First-principles data

Ag2CdGeTe3Se (space group Cm), electrons by HSE06 + SOC => Seebeck coefficient at 900 K (doping 1e+18 per cm³) -286 μV/K, Seebeck coefficient at 900 K (doping 1e+19 per cm³) -249 μV/K, Seebeck coefficient at 900 K (doping 1e+20 per cm³) -142 μV/K
monoclinic Se4 Sn3 Sr1 (space group Pm, #6), hole carriers by HSE06 + SOC => Seebeck coefficient at 900 K (doping 1e+18 per cm³) 444 μV/K, Seebeck coefficient at 900 K (doping 1e+19 per cm³) 327 μV/K, Seebeck coefficient at 900 K (doping 1e+20 per cm³) 156 μV/K, Seebeck coefficient at 900 K (doping 1e+21 per cm³) 86 μV/K
triclinic In2 S1 Se3 Zn1 (space group P1, #1), hole carriers by HSE06 + SOC => Seebeck coefficient at 900 K (doping 1e+18 per cm³) 687 μV/K, Seebeck coefficient at 900 K (doping 1e+19 per cm³) 489 μV/K, Seebeck coefficient at 900 K (doping 1e+20 per cm³) 300 μV/K, Seebeck coefficient at 900 K (doping 1e+21 per cm³) 140 μV/K
K2Cd(N3)4 (space group C2/m), holes by r²SCAN + SOC => Seebeck coefficient at 900 K (doping 1e+18 per cm³) 813 μV/K, Seebeck coefficient at 900 K (doping 1e+19 per cm³) 615 μV/K, Seebeck coefficient at 900 K (doping 1e+20 per cm³) 417 μV/K, Seebeck coefficient at 900 K (doping 1e+21 per cm³) 219 μV/K
Sc2(CN2)3 (space group C2/m), electrons by HSE06 + SOC => Seebeck coefficient at 900 K (doping 1e+18 per cm³) -688 μV/K, Seebeck coefficient at 900 K (doping 1e+19 per cm³) -490 μV/K, Seebeck coefficient at 900 K (doping 1e+20 per cm³) -292 μV/K, Seebeck coefficient at 900 K (doping 1e+21 per cm³) -100 μV/K
trigonal Hf1 O8 W2 (space group P-3m1, #164), hole carriers by r²SCAN + SOC => Seebeck coefficient at 900 K (doping 1e+18 per cm³) 884 μV/K, Seebeck coefficient at 900 K (doping 1e+19 per cm³) 686 μV/K, Seebeck coefficient at 900 K (doping 1e+20 per cm³) 488 μV/K, Seebeck coefficient at 900 K (doping 1e+21 per cm³) 290 μV/K
monoclinic La2 O7 Sr1 W1 (space group P2_1/c, #14), hole carriers by r²SCAN + SOC (remark: The holes are so heavy that they may hop rather than move in bands, which the calculation assumes) => Seebeck coefficient at 900 K (doping 1e+18 per cm³) 815 μV/K, Seebeck coefficient at 900 K (doping 1e+19 per cm³) 617 μV/K, Seebeck coefficient at 900 K (doping 1e+20 per cm³) 418 μV/K, Seebeck coefficient at 900 K (doping 1e+21 per cm³) 220 μV/K
orthorhombic C6H8BKN4 (space group Cmc2_1, #36), hole carriers by r²SCAN + SOC (remark: The holes are so heavy that they may hop rather than move in bands, which the calculation assumes) => Seebeck coefficient at 900 K (doping 1e+18 per cm³) 887 μV/K, Seebeck coefficient at 900 K (doping 1e+19 per cm³) 689 μV/K, Seebeck coefficient at 900 K (doping 1e+20 per cm³) 490 μV/K, Seebeck coefficient at 900 K (doping 1e+21 per cm³) 292 μV/K
monoclinic As2 Co1 (space group P2_1/c, #14), conduction electrons by HSE06 + SOC => Seebeck coefficient at 900 K (doping 1e+18 per cm³) 21 μV/K, Seebeck coefficient at 900 K (doping 1e+19 per cm³) -34 μV/K, Seebeck coefficient at 900 K (doping 1e+20 per cm³) -277 μV/K, Seebeck coefficient at 900 K (doping 1e+21 per cm³) -163 μV/K
monoclinic In1 Sb1 Te3 (space group P2_1/m, #11), hole carriers by HSE06 + SOC => Seebeck coefficient at 900 K (doping 1e+18 per cm³) -45 μV/K, Seebeck coefficient at 900 K (doping 1e+19 per cm³) -41 μV/K, Seebeck coefficient at 900 K (doping 1e+20 per cm³) 0 μV/K, Seebeck coefficient at 900 K (doping 1e+21 per cm³) 84 μV/K
GaAlN2 (space group I-42d), electrons by HSE06 + SOC => Seebeck coefficient at 900 K (doping 1e+18 per cm³) -487 μV/K, Seebeck coefficient at 900 K (doping 1e+19 per cm³) -294 μV/K, Seebeck coefficient at 900 K (doping 1e+20 per cm³) -150 μV/K
tetragonal F6 Li2 Pt1 (space group P4_2/mnm, #136), conduction electrons by r²SCAN + SOC => Seebeck coefficient at 900 K (doping 1e+18 per cm³) -848 μV/K, Seebeck coefficient at 900 K (doping 1e+19 per cm³) -650 μV/K, Seebeck coefficient at 900 K (doping 1e+20 per cm³) -451 μV/K, Seebeck coefficient at 900 K (doping 1e+21 per cm³) -252 μV/K
tetragonal TlInSe2 (space group I4/mcm, #140), hole carriers by r²SCAN + SOC (remark: The undoped crystal's own electrons and holes change the coefficient by 10 μV/K or more up to 10¹⁸ per cm³ at 900 K, and the second set's often at heavier doping and lower temperature too. Those values hang on the gap, and on giving electrons and holes the same relaxation time. r2SCAN usually makes a gap too narrow. HSE06 gives these bands a gap of 0.89 eV) => Seebeck coefficient at 900 K (doping 1e+18 per cm³) 340 μV/K, Seebeck coefficient at 900 K (doping 1e+19 per cm³) 362 μV/K, Seebeck coefficient at 900 K (doping 1e+20 per cm³) 178 μV/K, Seebeck coefficient at 900 K (doping 1e+21 per cm³) 52 μV/K
tetragonal Ag1 Al1 Hg2 S4 (space group I-42m, #121), hole carriers by HSE06 + SOC => Seebeck coefficient at 900 K (doping 1e+18 per cm³) 808 μV/K, Seebeck coefficient at 900 K (doping 1e+19 per cm³) 610 μV/K, Seebeck coefficient at 900 K (doping 1e+20 per cm³) 412 μV/K, Seebeck coefficient at 900 K (doping 1e+21 per cm³) 213 μV/K
tetragonal Ag4 Hf1 Te4 (space group I-42m, #121), hole carriers by r²SCAN + SOC => Seebeck coefficient at 900 K (doping 1e+18 per cm³) 716 μV/K, Seebeck coefficient at 900 K (doping 1e+19 per cm³) 518 μV/K, Seebeck coefficient at 900 K (doping 1e+20 per cm³) 324 μV/K, Seebeck coefficient at 900 K (doping 1e+21 per cm³) 153 μV/K
CaAg2V4O12 (space group P4/nbm), holes by HSE06 + SOC (remark: The holes are so heavy that they may hop rather than move in bands, which the calculation assumes) => Seebeck coefficient at 900 K (doping 1e+18 per cm³) 798 μV/K, Seebeck coefficient at 900 K (doping 1e+19 per cm³) 600 μV/K, Seebeck coefficient at 900 K (doping 1e+20 per cm³) 402 μV/K, Seebeck coefficient at 900 K (doping 1e+21 per cm³) 204 μV/K
hexagonal Cs1 O2 Sm1 (space group P6_3/mmc, #194), hole carriers by r²SCAN + SOC => Seebeck coefficient at 900 K (doping 1e+18 per cm³) 899 μV/K, Seebeck coefficient at 900 K (doping 1e+19 per cm³) 701 μV/K, Seebeck coefficient at 900 K (doping 1e+20 per cm³) 503 μV/K, Seebeck coefficient at 900 K (doping 1e+21 per cm³) 307 μV/K
hexagonal Cu1 Pb1 Tm1 (space group P6_3mc, #186), conduction electrons by HSE06 => Seebeck coefficient at 900 K (doping 1e+18 per cm³) -26 μV/K, Seebeck coefficient at 900 K (doping 1e+19 per cm³) -26 μV/K, Seebeck coefficient at 900 K (doping 1e+20 per cm³) -27 μV/K, Seebeck coefficient at 900 K (doping 1e+21 per cm³) -29 μV/K
CaZr4O9 (space group C2/m), holes by r²SCAN + SOC => Seebeck coefficient at 900 K (doping 1e+18 per cm³) 815 μV/K, Seebeck coefficient at 900 K (doping 1e+19 per cm³) 617 μV/K, Seebeck coefficient at 900 K (doping 1e+20 per cm³) 420 μV/K, Seebeck coefficient at 900 K (doping 1e+21 per cm³) 236 μV/K
hexagonal Mo1 N2 (space group P-6m2, #187), conduction electrons by r²SCAN + SOC (remark: The undoped crystal's own electrons and holes change the coefficient by 10 μV/K or more up to 10¹⁸ per cm³ at 900 K, and the second set's often at heavier doping and lower temperature too. Those values hang on the gap, and on giving electrons and holes the same relaxation time. r2SCAN usually makes a gap too narrow. HSE06 gives these bands a gap of 1.17 eV) => Seebeck coefficient at 900 K (doping 1e+18 per cm³) -631 μV/K, Seebeck coefficient at 900 K (doping 1e+19 per cm³) -566 μV/K, Seebeck coefficient at 900 K (doping 1e+20 per cm³) -374 μV/K, Seebeck coefficient at 900 K (doping 1e+21 per cm³) -204 μV/K
rhombohedral Mg1 Se1 (space group R3m, #160), hole carriers by HSE06 + SOC => Seebeck coefficient at 900 K (doping 1e+18 per cm³) 732 μV/K, Seebeck coefficient at 900 K (doping 1e+19 per cm³) 534 μV/K, Seebeck coefficient at 900 K (doping 1e+20 per cm³) 338 μV/K, Seebeck coefficient at 900 K (doping 1e+21 per cm³) 159 μV/K
rhombohedral O3 S1 Y3 (space group R-3, #148), hole carriers by HSE06 + SOC => Seebeck coefficient at 900 K (doping 1e+18 per cm³) 750 μV/K, Seebeck coefficient at 900 K (doping 1e+19 per cm³) 610 μV/K, Seebeck coefficient at 900 K (doping 1e+20 per cm³) 411 μV/K, Seebeck coefficient at 900 K (doping 1e+21 per cm³) 207 μV/K
LaCuOSe (space group P4/nmm), electrons by r²SCAN + SOC => Seebeck coefficient at 900 K (doping 1e+18 per cm³) -613 μV/K, Seebeck coefficient at 900 K (doping 1e+19 per cm³) -416 μV/K, Seebeck coefficient at 900 K (doping 1e+20 per cm³) -226 μV/K, Seebeck coefficient at 900 K (doping 1e+21 per cm³) -107 μV/K
Ag2ZnSiO4 (space group I-4), electrons by HSE06 + SOC => Seebeck coefficient at 900 K (doping 1e+18 per cm³) -506 μV/K, Seebeck coefficient at 900 K (doping 1e+19 per cm³) -310 μV/K, Seebeck coefficient at 900 K (doping 1e+20 per cm³) -134 μV/K
monoclinic Hf1 La2 O5 (space group C2/c, #15), hole carriers by HSE06 + SOC => Seebeck coefficient at 900 K (doping 1e+18 per cm³) 825 μV/K, Seebeck coefficient at 900 K (doping 1e+19 per cm³) 627 μV/K, Seebeck coefficient at 900 K (doping 1e+20 per cm³) 428 μV/K, Seebeck coefficient at 900 K (doping 1e+21 per cm³) 230 μV/K
monoclinic Ba2 F2 O9 Ti4 (space group C2/m, #12), hole carriers by r²SCAN + SOC (remark: The holes are so heavy that they may hop rather than move in bands, which the calculation assumes) => Seebeck coefficient at 900 K (doping 1e+18 per cm³) 848 μV/K, Seebeck coefficient at 900 K (doping 1e+19 per cm³) 649 μV/K, Seebeck coefficient at 900 K (doping 1e+20 per cm³) 450 μV/K, Seebeck coefficient at 900 K (doping 1e+21 per cm³) 250 μV/K
trigonal Ag1 F6 Rh1 Zn1 (space group P-31c, #163), hole carriers by r²SCAN + SOC (remark: The holes are so heavy that they may hop rather than move in bands, which the calculation assumes) => Seebeck coefficient at 900 K (doping 1e+18 per cm³) 851 μV/K, Seebeck coefficient at 900 K (doping 1e+19 per cm³) 653 μV/K, Seebeck coefficient at 900 K (doping 1e+20 per cm³) 454 μV/K, Seebeck coefficient at 900 K (doping 1e+21 per cm³) 257 μV/K
tetragonal Hf1 O4 Si1 (space group I4_1/amd, #141), hole carriers by HSE06 + SOC => Seebeck coefficient at 900 K (doping 1e+18 per cm³) 826 μV/K, Seebeck coefficient at 900 K (doping 1e+19 per cm³) 628 μV/K, Seebeck coefficient at 900 K (doping 1e+20 per cm³) 431 μV/K, Seebeck coefficient at 900 K (doping 1e+21 per cm³) 245 μV/K
monoclinic Al2 Ca1 O6 Si1 (space group Cc, #9), hole carriers by HSE06 + SOC (remark: The holes are so heavy that they may hop rather than move in bands, which the calculation assumes) => Seebeck coefficient at 900 K (doping 1e+18 per cm³) 874 μV/K, Seebeck coefficient at 900 K (doping 1e+19 per cm³) 676 μV/K, Seebeck coefficient at 900 K (doping 1e+20 per cm³) 477 μV/K, Seebeck coefficient at 900 K (doping 1e+21 per cm³) 278 μV/K
In2Te5 (space group I4/m), holes by HSE06 + SOC => Seebeck coefficient at 900 K (doping 1e+18 per cm³) 711 μV/K, Seebeck coefficient at 900 K (doping 1e+19 per cm³) 515 μV/K, Seebeck coefficient at 900 K (doping 1e+20 per cm³) 317 μV/K, Seebeck coefficient at 900 K (doping 1e+21 per cm³) 121 μV/K
rhombohedral Cu3 Nb1 S1 Se3 (space group R3m, #160), conduction electrons by r²SCAN + SOC => Seebeck coefficient at 900 K (doping 1e+18 per cm³) -742 μV/K, Seebeck coefficient at 900 K (doping 1e+19 per cm³) -544 μV/K, Seebeck coefficient at 900 K (doping 1e+20 per cm³) -346 μV/K, Seebeck coefficient at 900 K (doping 1e+21 per cm³) -155 μV/K
delta-GaSe, hole carriers by r²SCAN + SOC => Seebeck coefficient at 900 K (doping 1e+18 per cm³) 584 μV/K, Seebeck coefficient at 900 K (doping 1e+19 per cm³) 386 μV/K, Seebeck coefficient at 900 K (doping 1e+20 per cm³) 191 μV/K, Seebeck coefficient at 900 K (doping 1e+21 per cm³) 52 μV/K